DFT results

compound	symmetry	case	experiment	method	remark	result
CuAuLi8	I41/a	+0.5% biaxial strain in the (001) plane	-	r²SCAN	-	unit-cell parameter a 8.845 angstrom; lattice constant c 8.199 angstrom; density 3.273 g/cm3; ⟨d_NN⟩ 2.729 angstrom; minimum distance from Au to its nearest neighbors 2.780 angstrom; longest center-to-vertex distance in the Au coordination polyhedron 2.809 angstrom
Mo2Ir3Au3	Pmmn	-	-	PBEsol	-	computed band gap 0.00 eV
V10NbW	C2/m	Immm order	-	BEEF-vdW	-	computed band gap 0.00 eV
CuCd2ScTe4	I-42m	on the lattice of CuCd2GaTe4	-	PET-MAD-S 1.6 (machine-learned potential)	-	polycrystalline shear modulus in the Voigt-Reuss-Hill approximation 8.34 GPa; Hill-averaged Young's modulus 23.81 GPa; C11 60.26 GPa; C12 52.27 GPa; C13 51.56 GPa; C33 61.52 GPa
BaPt4Ag	F-43m	-	-	PET-OMat-S (machine-learned potential)	without LO-TO splitting	top zone-centre optical mode 188 cm-1
ordered Cs0.75Na0.25S	Immm	-	-	r²SCAN	-	mean atomic volume 35.1 A^3/atom
FeZn2	I4/mmm	spins up-up-down	-	BEEF-vdW	-	net magnetization 0.27 μB per atom
MgCuNiIn	F-43m	-	-	r²SCAN	-	near-Fermi-level density of states (DOS, window half-width ≈ 0.2 eV) 0.361 states/eV per atom; avg. Fermi velocity v_F 9.027 10⁵ m/s; polycrystalline shear modulus in the Voigt-Reuss-Hill approximation 45.78 GPa; Hill-averaged Young's modulus 120.3 GPa; C11 134.1 GPa; C12 94.74 GPa
CdAl4P4Te	R3m	-	-	r²SCAN	-	computed band gap 0.49 eV
CrRh3	Pmmn	-	-	r²SCAN	-	near-Fermi-level density of states (DOS, window half-width ≈ 0.2 eV) 1.032 states/eV per atom
Y2In4O9	Cm	-	-	r²SCAN	-	minimum distance from Y to its nearest neighbors 2.170 angstrom; longest center-to-vertex distance in the Y coordination polyhedron 2.527 angstrom
Sc2MnCuIn4	Amm2	-	-	r²SCAN	-	near-Fermi-level density of states (DOS, window half-width ≈ 0.2 eV) 0.587 states/eV per atom; spin polarization near E_F -43.94 %; largest local spin magnetic moment μ_spin 3.388 μ_B
Be6CdHgS8	F-43m	-	-	WC	-	computed smallest valence-to-conduction band gap at the same k-point 2.429 eV
NbRu2Al	P4/mmm	-0.5% biaxial strain in the (100) plane	-	r²SCAN	-	near-Fermi-level density of states (DOS, window half-width ≈ 0.2 eV) 0.288 states/eV per atom; avg. Fermi velocity v_F 4.674 10⁵ m/s; energy relative to the unstrained structure 1.181 meV atom⁻¹; mean biaxial stress (tension positive) -2.333 GPa
Pu3Ga	P4mm	-	-	rev-vdW-DF2	-	near-Fermi-level density of states (DOS, window half-width ≈ 0.4 eV) 2.483 states/eV per atom; largest local spin magnetic moment μ_spin 3.898 μ_B
Mo4CoGaS8	F-43m	-	-	BEEF-vdW	-	net magnetization 0.14 μB per atom
Ge2Bi2Se5	-	2D sheet, -0.5% biaxial strain in its plane	-	r²SCAN	-	energy relative to the unstrained structure 0.544 meV atom⁻¹; average in-plane stress σ_2D (+ tensile, − compressive) -0.905 N/m
Fe5Ge2	C2/m	no spin	-	vdW-DF-cx	doubtful: it includes the strain energy of another functional's geometry	energy difference E − E(FM start) 129.8 meV per Fe atom
Ga2AlAs3	I-4m2	-2.4% biaxial strain in the (001) plane	-	PBEsol	-	mean atomic volume 22.2 A^3/atom
Sc3Ga2Al2N7	R3m	-1.2% uniaxial strain along [11-20]	-	PET-OMat-S+D3(BJ) (machine-learned potential)	-	energy relative to the unstrained structure 1.692 meV atom⁻¹; σ_uniaxial (tensile > 0) -4.618 GPa
CaGeSe2	Fd-3m	-	-	PBEsol	-	wavenumber of the lowest-lying optical phonon at the Brillouin zone centre (negative if imaginary) 61.93 cm-1; strong-absorption edge at α = 10 × 10⁴ cm⁻¹ 2.303 eV; optical reflectivity at a wavelength of 589 nm 38.58 %; index of refraction n for 589 nm light 4.250; 589 nm extinction coefficient 0.339; index of refraction n for 193 nm light 0.549
Cr5Mn	Cmmm	-	-	PET-OMat-S (machine-learned potential)	-	polycrystalline shear modulus in the Voigt-Reuss-Hill approximation 113.3 GPa; Hill-averaged Young's modulus 281.4 GPa; Poisson's ratio (Hill) 0.241; polycrystalline longitudinal sound velocity 6.618 km s⁻¹; S-wave velocity of the polycrystalline material 3.864 km s⁻¹; Debye temperature from elastic constants 565.5 K
AgAuNiSb	P3m1	-	-	r2SCAN-L	-	formation enthalpy 0.21 eV/atom
Ba2CuAg3O4	C2/m	-1.2% biaxial strain in the (001) plane	-	CHGNet 0.3.0 (machine-learned potential)	-	energy relative to the unstrained structure 0.859 meV atom⁻¹; mean biaxial stress (tension positive) -0.621 GPa
Ru7Rh2Ni	P3m1	-	-	MACE-MPA-0 (machine-learned potential)	-	formation enthalpy 0.03 eV/atom
wurtzite gallium phosphide	P63mc	+3% shear strain between [1-100] and [0001]	unstrained GaP (F-43m): electron mass = 0.34 m_e (300 K, optical)	HSE06	doubtful	average electron effective mass 0.29 m0
AgInTeSe	P1	P1 order with 58% unlike pairs	-	r²SCAN	-	formation enthalpy -0.44 eV/atom
NiPt2Cu3	Pmmm	-	-	PBEsol	-	wavenumber of the lowest-lying optical phonon at the Brillouin zone centre (negative if imaginary) 64.66 cm-1
HfMoSeTe3	P-6m2	-	-	rev-vdW-DF2	-	formation enthalpy -0.57 eV/atom
ZrPtS4	P2/m	+0.5% uniaxial strain along [001]	-	rVV10	-	computed smallest valence-to-conduction band gap at the same k-point 0.825 eV
SiBi4Se7	P-3m1	-4.5% biaxial strain in the (0001) plane, other dimensions held	-	r2SCAN+rVV10	-	computed band gap 0.31 eV
C10H22	P-1	-	-	r2SCAN+D3(BJ)	-	computed band gap 7.17 eV